Simulation summary

When Sc substituting for Ta (site 3 of 3) in Ta5Mo in C2/m (1 in 20) is calculated with hybrid DFT (HSE06), the substitution energy is 0.85 eV.
When iridium incorporated on the platinum sublattice (Ir(Pt)) in NiAs-type PtSn (1 in every 16 substituted) is calculated with OFR2 (remark: doubtful: it includes the strain energy of another functional's geometry), the substitution energy is 0.54 eV.
When iodine incorporated on the selenium sublattice (I(Se)) (site 3 of 4) in Mo3ReS4Se4 in P3m1 (1 in every 12 substituted) is calculated with r²SCAN+D3(BJ), the substitution energy is 1.72 eV.
When gold incorporated on the copper sublattice (Au(Cu)) in chalcostibite CuSbS2 in Pnma (1 in every 8 substituted) is calculated with vdW-DF-cx (remark: doubtful: it includes the strain energy of another functional's geometry), the substitution energy is 1.03 eV.